{"compound": "brookite TiO2:Mg (1 Mg_Ti + 1 V_O per 8 f.u.)", "system": "lowest arrangement found, stress-free, space group P1", "method": "r2SCAN+rVV10", "remark": "not checked against measurements; the brookite cell's phonons weren't tested", "length of the shortest cell axis [Å]": 5.178, "intermediate unit-cell length [Å]": 5.570, "length of the longest cell axis [Å]": 9.358, "volume per f.u. [Å3]": 33.67, "greatest distance of any atom from its ideal site [Å]": 0.90}
{"compound": "CaHfO3 (hexagonal, 4H polytype)", "system": "stress-free, space group P31c", "method": "r2SCAN+rVV10", "remark": "not checked against measurements; the 4H hexagonal cell's phonons weren't tested", "length of the shortest cell axis [Å]": 5.635, "intermediate unit-cell length [Å]": 5.635, "length of the longest cell axis [Å]": 10.011, "volume per f.u. [Å3]": 68.83, "greatest distance of any atom from its ideal site [Å]": 1.23}
{"compound": "TbScO3 in its ilmenite form", "system": "stress-free, space group R-3", "method": "r2SCAN+rVV10", "remark": "not checked against measurements; the ilmenite-type cell's phonons weren't tested", "length of the shortest cell axis [Å]": 5.545, "intermediate unit-cell length [Å]": 5.545, "length of the longest cell axis [Å]": 14.687, "volume per f.u. [Å3]": 65.18, "greatest distance of any atom from its ideal site [Å]": 0.13}
{"compound": "alpha-PbO2-type polymorph of TiO2 with 2 gallium and 1 tungsten co-substituted for titanium in every 8 formula units", "system": "lowest arrangement found, stress-free, space group P1", "method": "r2SCAN+rVV10", "remark": "not checked against measurements; the α-PbO2-type cell's phonons weren't tested", "length of the shortest cell axis [Å]": 4.537, "intermediate unit-cell length [Å]": 4.896, "length of the longest cell axis [Å]": 5.518, "volume per f.u. [Å3]": 30.64, "greatest distance of any atom from its ideal site [Å]": 0.15}
{"compound": "anatase-type TiO2 with Ti-site co-doping by 2 Mg and 4 Ta per 12 formula units", "system": "lowest arrangement found, stress-free, space group P-1", "method": "r2SCAN+rVV10", "remark": "not checked against measurements", "length of the shortest cell axis [Å]": 3.821, "intermediate unit-cell length [Å]": 3.823, "length of the longest cell axis [Å]": 9.779, "volume per f.u. [Å3]": 35.71, "greatest distance of any atom from its ideal site [Å]": 0.12}
{"compound": "α-PbO2-type TiO2 with 2 La for Ti and 1 Mo for Ti in 8 formula units", "system": "lowest arrangement found, stress-free, space group P1", "method": "r2SCAN+rVV10", "remark": "not checked against measurements; the α-PbO2-type cell is partly reconstructed; the α-PbO2-type cell's phonons weren't tested", "length of the shortest cell axis [Å]": 4.742, "intermediate unit-cell length [Å]": 5.168, "length of the longest cell axis [Å]": 5.749, "volume per f.u. [Å3]": 35.18, "greatest distance of any atom from its ideal site [Å]": 0.68}
{"compound": "α-PbO2-type polymorph of TiO2 with 2 substitutional B (Ti site) and 1 O vacancy per 12 TiO2 units", "system": "lowest arrangement found, stress-free, space group P1", "method": "r2SCAN+rVV10", "remark": "not checked against measurements; the α-PbO2-type cell's phonons weren't tested", "length of the shortest cell axis [Å]": 4.626, "intermediate unit-cell length [Å]": 4.820, "length of the longest cell axis [Å]": 5.446, "volume per f.u. [Å3]": 30.36, "greatest distance of any atom from its ideal site [Å]": 1.18}
{"compound": "anatase-type TiO2 with Ti-site co-doping by 1 Be and 2 Ta per 16 formula units", "system": "lowest arrangement found, stress-free, space group P1", "method": "r2SCAN+rVV10", "remark": "not checked against measurements", "length of the shortest cell axis [Å]": 3.797, "intermediate unit-cell length [Å]": 3.797, "length of the longest cell axis [Å]": 9.518, "volume per f.u. [Å3]": 34.31, "greatest distance of any atom from its ideal site [Å]": 0.88}
{"compound": "α-PbO2-type TiO2 co-doped with 2 In on Ti sites and 2 F on O sites in 8 formula units", "system": "lowest arrangement found, stress-free, space group P-1", "method": "r2SCAN+rVV10", "remark": "not checked against measurements; the α-PbO2-type cell's phonons weren't tested", "length of the shortest cell axis [Å]": 4.632, "intermediate unit-cell length [Å]": 5.033, "length of the longest cell axis [Å]": 5.614, "volume per f.u. [Å3]": 32.71, "greatest distance of any atom from its ideal site [Å]": 0.27}
{"compound": "anatase-phase TiO2 with 4 Al substituted for Ti and 2 O atoms removed in a cell of 16 formula units", "system": "lowest arrangement found, stress-free, space group P-1", "method": "r2SCAN+rVV10", "remark": "not checked against measurements; a lower form of the anatase cell exists", "length of the shortest cell axis [Å]": 3.520, "intermediate unit-cell length [Å]": 3.806, "length of the longest cell axis [Å]": 9.989, "volume per f.u. [Å3]": 33.15, "greatest distance of any atom from its ideal site [Å]": 1.17}
{"compound": "alpha-PbO2-type polymorph of TiO2 with 2 indium and 1 molybdenum co-substituted for titanium in every 8 formula units", "system": "lowest arrangement found, stress-free, space group P1", "method": "r2SCAN+rVV10", "remark": "not checked against measurements; the α-PbO2-type cell's phonons weren't tested", "length of the shortest cell axis [Å]": 4.640, "intermediate unit-cell length [Å]": 4.990, "length of the longest cell axis [Å]": 5.650, "volume per f.u. [Å3]": 32.70, "greatest distance of any atom from its ideal site [Å]": 0.26}
{"compound": "brookite TiO2", "system": "stress-free, space group Pbca", "method": "r2SCAN+rVV10", "remark": "not checked against measurements; the brookite cell's phonons weren't tested", "length of the shortest cell axis [Å]": 5.124, "intermediate unit-cell length [Å]": 5.441, "length of the longest cell axis [Å]": 9.166, "volume per f.u. [Å3]": 31.94, "greatest distance of any atom from its ideal site [Å]": 0.02}
{"compound": "Zr-doped brookite TiO2 (3 Zr on Ti sites per 8 f.u.)", "system": "one quasi-random cell, stress-free, space group P1", "method": "r2SCAN+rVV10", "remark": "not checked against measurements; the brookite cell is partly reconstructed; the brookite cell's phonons weren't tested", "length of the shortest cell axis [Å]": 5.180, "intermediate unit-cell length [Å]": 5.475, "length of the longest cell axis [Å]": 9.640, "volume per f.u. [Å3]": 34.15, "greatest distance of any atom from its ideal site [Å]": 0.65}
{"compound": "BaCeO3 in its ilmenite form", "system": "stress-free, space group R-3", "method": "r2SCAN+rVV10", "remark": "not checked against measurements; the ilmenite-type cell's phonons weren't tested", "length of the shortest cell axis [Å]": 6.172, "intermediate unit-cell length [Å]": 6.172, "length of the longest cell axis [Å]": 16.648, "volume per f.u. [Å3]": 91.54, "greatest distance of any atom from its ideal site [Å]": 0.14}
{"compound": "defect-pyrochlore-structured KNbO3", "system": "stress-free, space group Cc", "method": "r2SCAN+rVV10", "remark": "not checked against measurements; the defect-pyrochlore cell's phonons weren't tested", "length of the shortest cell axis [Å]": 10.571, "intermediate unit-cell length [Å]": 10.576, "length of the longest cell axis [Å]": 10.586, "volume per f.u. [Å3]": 73.97, "greatest distance of any atom from its ideal site [Å]": 0.13}
{"compound": "brookite TiO2 with 4 In for Ti and 2 O vacancies in 8 formula units", "system": "lowest arrangement found, stress-free, space group P1", "method": "r2SCAN+rVV10", "remark": "not checked against measurements; the brookite cell is probably only metastable; the brookite cell is partly reconstructed; the brookite cell's phonons weren't tested", "length of the shortest cell axis [Å]": 5.181, "intermediate unit-cell length [Å]": 5.322, "length of the longest cell axis [Å]": 10.430, "volume per f.u. [Å3]": 35.40, "greatest distance of any atom from its ideal site [Å]": 1.35}
{"compound": "anatase TiO2 with 1 Ga for Ti and 1 Sb for Ti in 8 formula units", "system": "lowest arrangement found, stress-free, space group P-42m", "method": "r2SCAN+rVV10", "remark": "not checked against measurements", "length of the shortest cell axis [Å]": 3.779, "intermediate unit-cell length [Å]": 3.779, "length of the longest cell axis [Å]": 9.696, "volume per f.u. [Å3]": 34.61, "greatest distance of any atom from its ideal site [Å]": 0.07}
{"compound": "α-PbO2-type TiO2 with 2 Te for Ti in 8 formula units", "system": "one quasi-random cell, stress-free, space group Pc", "method": "r2SCAN+rVV10", "remark": "not checked against measurements; the α-PbO2-type cell's phonons weren't tested", "length of the shortest cell axis [Å]": 4.771, "intermediate unit-cell length [Å]": 4.973, "length of the longest cell axis [Å]": 5.626, "volume per f.u. [Å3]": 33.34, "greatest distance of any atom from its ideal site [Å]": 0.45}
{"compound": "brookite TiO2:Be (1 Be_Ti + 1 V_O per 16 f.u.)", "system": "lowest arrangement found, stress-free, space group P1", "method": "r2SCAN+rVV10", "remark": "not checked against measurements; the brookite cell is partly reconstructed; the brookite cell's phonons weren't tested", "length of the shortest cell axis [Å]": 5.103, "intermediate unit-cell length [Å]": 5.463, "length of the longest cell axis [Å]": 9.166, "volume per f.u. [Å3]": 31.94, "greatest distance of any atom from its ideal site [Å]": 1.27}
{"compound": "α-PbO2-type TiO2 with 2 Y for Ti and 1 O vacancy in 8 formula units", "system": "lowest arrangement found, stress-free, space group P1", "method": "r2SCAN+rVV10", "remark": "not checked against measurements; the α-PbO2-type cell is probably only metastable; the α-PbO2-type cell is partly reconstructed; the α-PbO2-type cell's phonons weren't tested", "length of the shortest cell axis [Å]": 4.704, "intermediate unit-cell length [Å]": 5.105, "length of the longest cell axis [Å]": 5.423, "volume per f.u. [Å3]": 32.45, "greatest distance of any atom from its ideal site [Å]": 0.95}
{"compound": "8-formula-unit anatase TiO2 cell containing 1 substitutional Sc_Ti and 1 interstitial H_i", "system": "lowest arrangement found, stress-free, space group Cm", "method": "r2SCAN+rVV10", "remark": "not checked against measurements", "length of the shortest cell axis [Å]": 3.796, "intermediate unit-cell length [Å]": 3.806, "length of the longest cell axis [Å]": 9.665, "volume per f.u. [Å3]": 34.91, "greatest distance of any atom from its ideal site [Å]": 0.51}
{"compound": "α-PbO2-type TiO2 with 2 La for Ti and 1 O vacancy in 8 formula units", "system": "lowest arrangement found, stress-free, space group P1", "method": "r2SCAN+rVV10", "remark": "not checked against measurements; the α-PbO2-type cell is probably only metastable; the α-PbO2-type cell is partly reconstructed; the α-PbO2-type cell's phonons weren't tested", "length of the shortest cell axis [Å]": 4.765, "intermediate unit-cell length [Å]": 5.210, "length of the longest cell axis [Å]": 5.609, "volume per f.u. [Å3]": 34.67, "greatest distance of any atom from its ideal site [Å]": 1.04}
{"compound": "alpha-PbO2-type polymorph of TiO2 with 1 beryllium and 2 antimony co-substituted for titanium in every 8 formula units", "system": "lowest arrangement found, stress-free, space group P1", "method": "r2SCAN+rVV10", "remark": "not checked against measurements; the α-PbO2-type cell is partly reconstructed; the α-PbO2-type cell's phonons weren't tested", "length of the shortest cell axis [Å]": 4.571, "intermediate unit-cell length [Å]": 4.907, "length of the longest cell axis [Å]": 5.573, "volume per f.u. [Å3]": 31.25, "greatest distance of any atom from its ideal site [Å]": 1.24}
{"compound": "anatase-type TiO2 with Ti-site co-doping by 1 Y and 1 P per 8 formula units", "system": "lowest arrangement found, stress-free, space group Cm", "method": "r2SCAN+rVV10", "remark": "not checked against measurements; the anatase cell is partly reconstructed", "length of the shortest cell axis [Å]": 3.525, "intermediate unit-cell length [Å]": 3.771, "length of the longest cell axis [Å]": 10.377, "volume per f.u. [Å3]": 34.20, "greatest distance of any atom from its ideal site [Å]": 1.14}
{"compound": "CdHfO3 in its ilmenite form", "system": "stress-free, space group R-3", "method": "r2SCAN+rVV10", "remark": "not checked against measurements; the ilmenite-type cell's phonons weren't tested", "length of the shortest cell axis [Å]": 5.507, "intermediate unit-cell length [Å]": 5.507, "length of the longest cell axis [Å]": 14.847, "volume per f.u. [Å3]": 64.98, "greatest distance of any atom from its ideal site [Å]": 0.07}
{"compound": "α-PbO2-type TiO2 co-doped with 2 P on Ti sites and 2 N on O sites in 8 formula units", "system": "lowest arrangement found, stress-free, space group P21", "method": "r2SCAN+rVV10", "remark": "not checked against measurements; the α-PbO2-type cell is probably only metastable; the α-PbO2-type cell's phonons weren't tested", "length of the shortest cell axis [Å]": 4.666, "intermediate unit-cell length [Å]": 5.001, "length of the longest cell axis [Å]": 5.479, "volume per f.u. [Å3]": 31.91, "greatest distance of any atom from its ideal site [Å]": 0.76}
{"compound": "brookite TiO2:Al (2 Al_Ti + 1 V_O per 8 f.u.)", "system": "one quasi-random cell, stress-free, space group P1", "method": "r2SCAN+rVV10", "remark": "not checked against measurements; the brookite cell's phonons weren't tested", "length of the shortest cell axis [Å]": 5.096, "intermediate unit-cell length [Å]": 5.410, "length of the longest cell axis [Å]": 9.106, "volume per f.u. [Å3]": 31.37, "greatest distance of any atom from its ideal site [Å]": 0.35}
{"compound": "rutile SnO2", "system": "stress-free, space group P42/mnm", "method": "r2SCAN+rVV10", "remark": "not checked against measurements", "length of the shortest cell axis [Å]": 3.201, "intermediate unit-cell length [Å]": 4.747, "length of the longest cell axis [Å]": 4.747, "volume per f.u. [Å3]": 36.07, "greatest distance of any atom from its ideal site [Å]": 0.01}
{"compound": "baddeleyite-type TiO2 with 4 Hf for Ti in 8 formula units", "system": "one quasi-random cell, stress-free, space group P1", "method": "r2SCAN+rVV10", "remark": "not checked against measurements; functionals give different forms of the baddeleyite-type cell; the baddeleyite-type cell's phonons weren't tested", "length of the shortest cell axis [Å]": 4.899, "intermediate unit-cell length [Å]": 4.975, "length of the longest cell axis [Å]": 5.338, "volume per f.u. [Å3]": 32.32, "greatest distance of any atom from its ideal site [Å]": 0.40}
{"compound": "α-PbO2-type (TiO2)_8 cell with 7 Ti → Sn", "system": "one quasi-random cell, stress-free, space group C2", "method": "r2SCAN+rVV10", "remark": "not checked against measurements; the α-PbO2-type cell's phonons weren't tested", "length of the shortest cell axis [Å]": 4.703, "intermediate unit-cell length [Å]": 5.182, "length of the longest cell axis [Å]": 5.708, "volume per f.u. [Å3]": 34.78, "greatest distance of any atom from its ideal site [Å]": 0.12}
{"compound": "anatase TiO2 with 2 La for Ti and 2 interstitial Li in 8 formula units", "system": "lowest arrangement found, stress-free, space group P-1", "method": "r2SCAN+rVV10", "remark": "not checked against measurements; the anatase cell is partly reconstructed", "length of the shortest cell axis [Å]": 3.759, "intermediate unit-cell length [Å]": 3.845, "length of the longest cell axis [Å]": 11.201, "volume per f.u. [Å3]": 39.60, "greatest distance of any atom from its ideal site [Å]": 1.27}
{"compound": "anatase-type TiO2 with Ti-site co-doping by 2 Sc and 2 Ta per 8 formula units", "system": "lowest arrangement found, stress-free, space group P-1", "method": "r2SCAN+rVV10", "remark": "not checked against measurements", "length of the shortest cell axis [Å]": 3.851, "intermediate unit-cell length [Å]": 3.852, "length of the longest cell axis [Å]": 9.864, "volume per f.u. [Å3]": 36.58, "greatest distance of any atom from its ideal site [Å]": 0.17}